Simulation summary

zinc antimonate in #136 by r2SCAN => net magnetic moment 0.00 μB per atom
Mg<sub>2</sub>Hf<sub>3</sub>O<sub>8</sub> in #212 by r2SCAN => density 7.09 g/cm³, energy above competing phases 82 meV/atom, cohesive energy 6.94 eV/atom
Cu<sub>3</sub>MoO<sub>4</sub> in #2 by r2SCAN+U => density 5.86 g/cm³, energy above competing phases 62 meV/atom
Ca<sub>6</sub>Au<sub>2</sub>Si<sub>9</sub> in #42 by r2SCAN => density 3.95 g/cm³, energy above competing phases 33 meV/atom, cohesive energy 4.21 eV/atom, states at Fermi level 0.25 per eV per atom